First-principles data

r2SCAN with HSE06 band edges predicts that N on the O site in ScCoSm2O6 [No. 14] (4e site (0.14, 0.21, 0.45)) has a N_unpaired (q = +1) of 2, a N_unpaired (q = 0) of 1 and a N_unpaired (q = -1) of 0.00.
r2SCAN with HSE06 band edges gives Li on Al's site in Li5AlO4 [Pbca] (remark: further charges may be stable) a N_unpaired (q = 0) of 2, a N_unpaired (q = -1) of 1 and a N_unpaired (q = -2) of 0.00.
r2SCAN with HSE06 band edges predicts that C on the O site in Y2MoO12Se3 [No. 2] (Wyck. 2i, x/a = 0.08, y/b = 0.6, z/c = 0.38) (remark: further charges may be stable) has a N_unpaired (q = +4) of 0.00, a N_unpaired (q = +2) of 0.00, a N_unpaired (q = +1) of 1 and a N_unpaired (q = -2) of 0.00.
r2SCAN with HSE06 band edges gives a Na vacancy defect in UBa2Na2O2S4 [No. 2] (remark: further charges may be stable) a N_unpaired (q = 0) of 1 and a N_unpaired (q = -1) of 0.00.
r2SCAN with HSE06 band edges gives O on the F site in GaLiK2F6 [No. 225] a N_unpaired (q = +1) of 2, a N_unpaired (q = 0) of 1 and a N_unpaired (q = -1) of 0.00.
r2SCAN with HSE06 band edges predicts that C on the O site in two-layer pseudowollastonite (CaSiO3) (on the 8f position with (x, y, z) = (0.11, 0.31, 0.75)) (remark: further charges may be stable) has a N_unpaired (q = +4) of 0.00, a N_unpaired (q = +3) of 1, a N_unpaired (q = +2) of 0.00, a N_unpaired (q = +1) of 1, a N_unpaired (q = 0) of 0.00 and a N_unpaired (q = -1) of 1.
r2SCAN with HSE06 band edges gives Cd on Li's site in LiH [Fm-3m] (remark: further charges may be stable) a N_unpaired (q = +1) of 0.00 and a N_unpaired (q = 0) of 1.
r2SCAN+rVV10 with HSE06 band edges gives Sn on the In site in InKBr4 [No. 52] a N_unpaired (q = +1) of 0.00, a N_unpaired (q = 0) of 1 and a N_unpaired (q = -1) of 0.00.
r2SCAN with HSE06 band edges predicts that the H interstitial in CdAg2O4 [No. 88] (remark: further charges may be stable) has a N_unpaired (q = +1) of 0.00 and a N_unpaired (q = 0) of 1.
r2SCAN with HSE06 band edges gives Al on the Zn site in stannite-type ZnCu2SiS4 a N_unpaired (q = +1) of 0.00, a N_unpaired (q = 0) of 1 and a N_unpaired (q = -1) of 0.00.
r2SCAN with HSE06 band edges gives the Cl interstitial in GaN (remark: further charges may be stable) a N_unpaired (q = +1) of 0.00 and a N_unpaired (q = 0) of 1.
r2SCAN with HSE06 band edges gives Sn on the In site in double perovskite NbInBa2O6 a N_unpaired (q = +1) of 0.00, a N_unpaired (q = 0) of 1 and a N_unpaired (q = -1) of 0.00.
r2SCAN with HSE06 band edges predicts that Mn on the Cu site in sulvanite-type VCu3Se4 has a N_unpaired (q = +1) of 5, a N_unpaired (q = 0) of 4 and a N_unpaired (q = -1) of 3.
r2SCAN with HSE06 band edges predicts that an In vacancy defect in InAuZr [No. 216] has a N_unpaired (q = +2) of 1, a N_unpaired (q = 0) of 3 and a N_unpaired (q = -1) of 2.
r2SCAN+rVV10 with HSE06 band edges predicts that Li on the Ca site in Ca8AsP3I4 [No. 166] (18h position, fractional coordinates 0.16, 0.84, 0.6) (remark: further charges may be stable) has a N_unpaired (q = 0) of 1 and a N_unpaired (q = -1) of 0.00.
r2SCAN with HSE06 band edges predicts that a N vacancy defect in VCa3N3 [No. 63] (at (x, y, z) = (0.19, 0.62, 0.25), Wyckoff 8g) has a N_unpaired (q = +2) of 1, a N_unpaired (q = +1) of 2 and a N_unpaired (q = 0) of 1.
r2SCAN with HSE06 band edges predicts that a Sb vacancy defect in RhSr2SbO6 [No. 14] (remark: further charges may be stable) has a N_unpaired (q = 0) of 1, a N_unpaired (q = -1) of 4, a N_unpaired (q = -2) of 1, a N_unpaired (q = -3) of 2 and a N_unpaired (q = -4) of 1.
r2SCAN with HSE06 band edges predicts that F on the O site in Zr3HfO8 [No. 1] (position 1a, x/a = 0.34, y/b = 0.36, z/c = 0.4) has a N_unpaired (q = +1) of 0.00, a N_unpaired (q = 0) of 1 and a N_unpaired (q = -1) of 0.00.
r2SCAN+rVV10 with HSE06 band edges predicts that N vacancy in C2H9BKN [P21/c] has a N_unpaired (q = +1) of 0.00, a N_unpaired (q = 0) of 1 and a N_unpaired (q = -1) of 0.00.
r2SCAN with HSE06 band edges gives Sb vacancy in ScGeSbO6 [P42nm] a N_unpaired (q = -4) of 1 and a N_unpaired (q = -5) of 0.00.
r2SCAN with HSE06 band edges predicts that a Li vacancy defect in HfLi2O3 [No. 15] (4e site (0, 0.92, 0.25)) (remark: further charges may be stable) has a N_unpaired (q = +3) of 0.00, a N_unpaired (q = 0) of 1 and a N_unpaired (q = -1) of 0.00.
r2SCAN with HSE06 band edges gives Al vacancy in GaAl3N4 [P-43m] a N_unpaired (q = -2) of 1 and a N_unpaired (q = -3) of 0.00.
r2SCAN with HSE06 band edges gives the Li interstitial in antipolar orthorhombic ZrO2 (remark: further charges may be stable) a N_unpaired (q = +1) of 0.00 and a N_unpaired (q = 0) of 1.
r2SCAN with HSE06 band edges gives N on the Se site in marcasite-type FeSe2 (remark: further charges may be stable) a N_unpaired (q = +1) of 0.00, a N_unpaired (q = 0) of 1 and a N_unpaired (q = -1) of 0.00.
r2SCAN with HSE06 band edges gives Al on the C site in B4C [No. 8] (position 2a, x/a = 0.82, y/b = 0, z/c = 0.7) a N_unpaired (q = +1) of 0.00 and a N_unpaired (q = 0) of 1.
r2SCAN+rVV10 with HSE06 band edges predicts that interstitial H in GeNb2Te4 [P21/c] has a N_unpaired (q = +1) of 0.00 and a N_unpaired (q = 0) of 1.
r2SCAN with HSE06 band edges gives N on O's site in HoAsO4 [I41/amd] a N_unpaired (q = +3) of 0.00, a N_unpaired (q = +2) of 1, a N_unpaired (q = 0) of 1 and a N_unpaired (q = -1) of 0.00.
r2SCAN with HSE06 band edges predicts that Co on the Mg site in Zn3Mg2SeS4 [No. 119] (remark: further charges may be stable) has a N_unpaired (q = +1) of 4, a N_unpaired (q = 0) of 3 and a N_unpaired (q = -1) of 2.
r2SCAN with HSE06 band edges gives N on the O site in β-BeO a N_unpaired (q = +1) of 2, a N_unpaired (q = 0) of 1 and a N_unpaired (q = -1) of 0.00.
r2SCAN with HSE06 band edges predicts that a native F interstitial in cuspidine (Ca4Si2O7F2) has a N_unpaired (q = +1) of 0.00, a N_unpaired (q = 0) of 1 and a N_unpaired (q = -1) of 0.00.
r2SCAN with HSE06 band edges predicts that Fe on the Ta site in Ta2BaO6 [No. 162] has a N_unpaired (q = +1) of 4, a N_unpaired (q = 0) of 3, a N_unpaired (q = -2) of 5 and a N_unpaired (q = -3) of 4.
r2SCAN with HSE06 band edges predicts that Ta on the Ti site in rhombohedral TiBaO3 (remark: further charges may be stable) has a N_unpaired (q = +1) of 0.00 and a N_unpaired (q = 0) of 1.